DFT results

Task: estimate the ωB97M-V with measured sublimation enthalpies and rev-vdW-DF2's formation energy of the solid result for the reaction 3 Mo(N(CH3)2)4(g) + SiHCl3(g) → Mo3Si(s) + 12 CH3NCH2(g) + 5 H2(g) + 3 HCl(g) (remark: this method missed its lab check).
Answer: reaction enthalpy at 298 K 6.69 eV

Task: estimate the r2SCAN meta-GGA result for Si on C's site next to Si on C's site in 4H-SiC (space group P63mc) (in its lowest form at each charge) (remark: not checked against measurements).
Answer: trap level Et − Ev (+/2+) 0.48 eV, pressure dependence of the (+2/+1) level above EV, d(ET − EV)/dP 13 meV/GPa and pressure derivative of the (+2/+1) level depth below the conduction-band minimum -11 meV/GPa

Task: estimate the r2SCAN with semicore states result for an O atom (bonded to 1 In, 1 Ga and 1 Zn at 1.80 to 2.12 Å) in amorphous 1:4:1 indium-gallium-zinc oxide (melt-quench model no. 3, without defects) (remark: such values missed their lab check; a learned potential made the glass).
Answer: nuclear quadrupole coupling constant C_Q of ¹⁷O 5.45 MHz

Q: What does PBEsol ΔSCF on r2SCAN geometries give for a carbon–tellurium defect pair (CAs–TeAs) in zinc blende GaAs (charge 0, atom: Te with 4 Ga at 2.67 to 2.76 Å, part of the defect) (remark: such values missed their lab check, which had only other elements; one k-point can split like atoms by about 0.3 eV)?
A: The Te 3d XPS chemical shift vs. Te on the As site (q = +1) is -0.29 eV.

Task: estimate the HSE06 hybrid DFT result for a Si vacancy near the interface of pseudomorphic Ge on Si(001) (0.7 Å into the Si from interface 1, at a site bonded to 2 Ge + 2 Si) (remark: one site in one model; a nearby site is lower; a lower state of another sort isn't counted; this method missed its lab check).
Answer: effective Hubbard correlation energy U of the defect at charge -1 0.32 eV

Task: estimate the r2SCAN meta-GGA result for a Ga atom (bonded to 4 O; 2.95 Å from the defect) (the higher in shift of 2 such) at an O vacancy (charge +2; the missing O was bonded to 1 In and 2 Ga; nearest metals Ga at 1.7 Å, In at 2.3 Å, Ga at 2.9 Å, Ga at 3.0 Å and In at 3.5 Å) in amorphous 3:2:1 indium-gallium-zinc oxide (remark: not checked against measurements; a learned potential made the glass; without the cell's charged background, about 0.2 eV higher per unit of positive charge; with the core hole its sign may differ).
Answer: initial-state chemical shift of the Ga 1s binding energy from its mean in the defect-free film -0.03 eV and initial-state ΔBE(Ga 1s) vs. the same atom without the defect 0.20 eV

Q: What does HSE06 ΔSCF on r2SCAN+rVV10 geometries give for a surface Hf atom (bonded to 5 F and O, and to Cl of the adsorbate; 1.7 Å below the adsorbate-free surface's top heavy atom) beside reacted SiCl4 (split into Cl3Si (on O) and Cl (on Hf)) on F/a-HfO2 at 6.7 F atoms nm⁻² (at a coverage of 0.84/nm²) (remark: its lab check passed, but had no case like this; one small patch, and a learned potential made the glass; the surface is metastable, as it has a lower form; other products may be lower; less sure for a transition metal in a compound)?
A: The Hf 4f7/2 relative binding energy (substrate line set to zero) is 1.21 eV.

Q: What does r2SCAN+rVV10 give for the etch step (*N)2(*NH)Si(CF3) + HF(g) → (*N)2SiF(CF3) + *NH2 (HF breaking the Si-N back bond (to *NH)) on NH2/NH-terminated β-Si3N4(0001) (6.0 NH2/nm², 6.0 NH/nm²) (periodic slab with a lateral area of 1.50 nm²) (remark: not checked against measurements; the path runs on past a lower adduct)?
A: The energy of reaction (infinitely separated reactants to product) is 1.20 eV.